| Formula | Space group | System | Functional | Remark | Result |
|---|---|---|---|---|---|
| R3̄ NiTiO₃(101̄1)/I4₁/amd NbBO₄(110) stack | - | - | r²SCAN+rVV10 with HSE06 band edges | - | valence offset (film less substrate) 0.704 eV; conduction offset (film less substrate) 0.567 eV |
| P42/nmc ZrO2(001) on I-43m Li3NbO4(100) | - | - | r²SCAN+rVV10 with HSE06 band edges | - | valence offset (film less substrate) 0.727 eV; conduction offset (film less substrate) 0.935 eV |
| P4̄m2 AlGaAs₂(100) [zincblende (110)]/F4̄3m SiGe(110) stack | - | - | r²SCAN+rVV10 | - | work of separation 2.40 J/m²; shortest distance across 2.38 Å; interface dipole -0.450 eV |
| Fm3̄m CoSi₂(110)/Pnma Ca₃AsN(100) Schottky contact | - | - | r²SCAN+rVV10 with HSE06 band edges | this method failed a lab check: a barrier's change between two metals on one substrate | electron barrier 1.19 eV; hole barrier 0.441 eV |
| monoclinic Ta₂CoSi₂ | C2/m | - | r²SCAN | - | bulk modulus 230 GPa |
| Im3̄m Nb(110)/P3̄m1 BaMg₂P₂(101̄1) stack | - | - | r²SCAN+rVV10 | this method failed a lab check: work of separation | work of separation 1.42 J/m² |
| hexagonal Y₄AlN₃ | P6₃/mmc | - | r²SCAN | the crystal is unstable | energy given off on taking up solid Cu 1.1 eV per Cu atom |
| I4₁/amd TiO₂(101)/F4̄3m InP(110) stack | - | - | r²SCAN+rVV10 with HSE06 band edges | - | valence offset (film less substrate) -1.82 eV; conduction offset (film less substrate) 0.387 eV |
| P6₃mc CdBr₂(0001) [4H polytype]/P4/nmm PrSF(001) stack | - | - | r²SCAN+rVV10 with HSE06 band edges | 4f levels left out | valence offset (film less substrate) -0.982 eV; conduction offset (film less substrate) 0.829 eV |
| Fe2Co3 | I4/mmm | (105) surface | r²SCAN | - | surface energy 2.67 J/m² |
| Fm3̄m Au(100)/F4̄3m InSb(100) stack | - | - | r²SCAN+rVV10 | - | shortest distance across 2.70 Å; interface dipole 0.165 eV |
| P6₃/mmc LaSeF(0001)/F4̄3m InP(111)B stack, fit 2 | - | - | r²SCAN+rVV10 with HSE06 band edges | - | valence offset (film less substrate) -0.834 eV; conduction offset (film less substrate) 0.232 eV |
| F4̄3m InSb(110)/Pnma Sb₂Se₃(100) stack | - | - | r²SCAN+rVV10 with HSE06 band edges | - | valence offset (film less substrate) 0.741 eV; conduction offset (film less substrate) -0.512 eV |
| Cmcm TaB(010) on Fm-3m ScN(100) | - | - | r²SCAN+rVV10 | this method failed a lab check: work of separation | work of separation 4.77 J/m² |
| P6₃/mmc Ti(101̄1)/Pnnm InS(101) stack | - | - | r²SCAN+rVV10 | this method failed a lab check: work of separation | work of separation 3.52 J/m² |
| bilayer RuOCl2 | - | - | r²SCAN+rVV10 | this method failed a lab check: normal stiffness | normal stiffness 50.9 GPa/nm |
| GaN with an a-Al₂Ti₂O₇ overlayer | - | - | r²SCAN with hybrid band edges | a learned potential made the glass | hole barrier 1.24 eV |
| Ni(001)/Ta-terminated ε-TaN-type TaN(0001) interface | - | - | r²SCAN+rVV10 | - | work of separation 5.65 J/m²; work of adhesion (at most twice the metal's surface energy) 5.65 J/m²; contact angle 20.1 degrees; spacing 1.82 Å |
| Fm3̄m La(111)/Fm3̄m BaS(100) Schottky contact | - | - | r²SCAN+rVV10 with HSE06 band edges | this method failed a lab check: a barrier's change between two metals on one substrate | electron barrier 0.222 eV; hole barrier 2.84 eV |
| I41/amd MoB(001) on Fm-3m Au(100) | - | - | r²SCAN+rVV10 | - | work of separation 2.74 J/m²; shortest distance across 2.12 Å; contact potential -0.459 eV |
| F4̄3m BeTe(110)/R3̄c Cr₂O₃(011̄2) stack | - | - | r²SCAN+rVV10 | - | work of separation 0.500 J/m²; shortest distance across 1.48 Å; interface dipole 1.08 eV |
| P6/mmm ZrB₂(112̄0)/P2/c Lu₂WO₆(100) stack | - | - | r²SCAN+rVV10 | this method failed a lab check: work of separation | work of separation 1.90 J/m² |
| Fm3̄m NiSi₂(111)/Pmc2₁ InGaN₂(010) [wurtzite (10-10)] stack | - | - | r²SCAN+rVV10 | - | shortest distance across 1.81 Å; interface dipole 0.624 eV |
| Fm3̄m TiN(100)/Fm3̄m Be₂C(111) stack | - | - | r²SCAN+rVV10 | - | shortest distance across 1.89 Å; interface dipole -0.456 eV |